According to HSE06, ordered MgS0.75Te0.25 (P-4m2, #115) has a strong-absorption edge at α = 10 × 10⁴ cm⁻¹ of 4.871 eV, a reflectance (589 nm) of 12.91 %, a RI at 589 nm of 2.121, an extinction coefficient κ (λ = 589 nm) of 0.000, a RI at 193 nm of 2.709 and an extinction coefficient κ (λ = 193 nm) of 1.470.

According to HSEsol, the (100) surface of RbSrSb (P4/nmm) (8.4 Å film) has an ionisation energy of 3.56 eV.

At the r2SCAN+SOC level, the (001) surface of UAs (Fm-3m) (11.4 Å film) shows a total magnetic moment per atom of 1.23 μB per atom.

According to LDA, a neutral As vacancy (site 6 of 8) in InGa3Al4As8 (Pm) (64-atom cell) (remark: doubtful) has a total spin moment per cell of 0.248 Bohr magnetons and a max. atomic spin moment m_s of 0.070 Bohr magnetons.

At the r2SCAN level, an As_{Ti} center (next to 10 Pd and 4 Ti) in Ti3Pd5 (P4/mmm, #123) (1/12 substitution) shows a DOS near E_F (about ±0.4 eV) of 0.757 states/eV per atom.

At the LDA level, SrAuAg2 (R3m) shows a Debye temperature (elastic) of 203.3 K.

At the HSE06 level, a EuPdGe3(100) slab (I4mm, #107) (film 8.9 angstroms in thickness) shows a calculated bandgap of 0.00 eV.

At the r2SCAN level, Y substituting for Gd (3-fold site) in Gd3CI3 (P21/m) (1 in 12) (remark: doubtful: it includes the strain energy of another functional's geometry) shows a substitution energy E_sub of -0.15 eV.

At the PET-OMat-S (machine-learned potential) level, a LaFeSn3(100) slab (I4mm, #107) (film 9.3 angstroms in thickness) shows a specific surface energy of 0.75 J m⁻².

In experiments on Ru2Si (Pnma), the density is 9.749 g/cm³ (X-ray). According to r2SCAN, Ru2Si (Pnma, #62) has a unit-cell parameter a of 5.272 angstrom, a b lattice parameter of 4.010 angstrom, a c of 7.395 angstrom, a density of 9.781 g/cm³, an average nearest-neighbor distance of 2.446 angstrom and an average distance from Si to its 10 nearest neighbors of 2.583 angstrom.

At the BLYP level, substitutional vanadium on the Sc site (site 3 of 3) in Sc5O2 (P-1, #2) (1/20 substitution) shows a DOS near E_F (about ±0.4 eV) of 1.029 states/eV per atom.

At the r2SCAN level, Y2Sc4InGaC2 (I4/mmm, #139) (remark: doubtful: differences from other cells or methods may come from unequal k-meshes, smearings or other settings) shows a K_0 of 97 GPa.